DFT results

crystal  case  method  remark  result
B_C–H complex near the interface between SiO2 and the polar faces of 4H-SiC  interface 1 (SiO2 on the silicon face, (0001), of 4H-SiC), 6.4 Å into the 4H-SiC  r²SCAN  one site in one model; not checked against measurements  reaction energy ΔE for passivation with H2 molecules as the atom reservoir (ΔE < 0 if exothermic, EF at midgap in 4H-SiC) 0.68 eV
amorphous Ga-Zn-O with Ga:Zn = 1:1  O atom (bonded to 1 Ga and 3 Zn; 3.43 Å from the defect) at interstitial H (charge -1; as H on metal; nearest metals Zn at 1.7 Å, Zn at 1.8 Å, Ga at 3.0 Å, Ga at 3.1 Å and Ga at 3.1 Å)  r²SCAN  not checked against measurements; a learned potential made the glass; usually not the lowest form at this charge; without the cell's charged background, about 0.2 eV higher per unit of positive charge; with the core hole its sign may differ  initial-state O 1s binding energy relative to the average for oxygen in the defect-free film -0.31 eV; O 1s binding energy shift in the initial-state approximation, relative to the same atom without the defect -0.03 eV